formula, system, theory, remark, net Co growth per cycle (400 °C) [atoms/nm²], net Si growth per cycle (400 °C) [atoms/nm²]
"thermal ALD of CoSi2 on Co/Si-terminated CoSi2(110) from Co(iPr-amd)2, then Si2Cl6, then H2", "doses: 10 Pa for 2 s then 100 Pa for 10 s then 100 Pa for 10 s, with 5 s purges, iPr-amd: N,N'-diisopropylacetamidinate", a mean-field microkinetic model on RPBE//rev-vdW-DF2 (worse than guessing on published processes), "this model missed its lab check; the precursor already loosens a ligand as it lands; the model has no sink for the precursor's carbon, so any that stays limits growth; the precursor may be bound too weakly, as this method favours another spin; no growth of CoSi2; that may be false, as this functional puts deposition too far uphill", 0.00, 0.00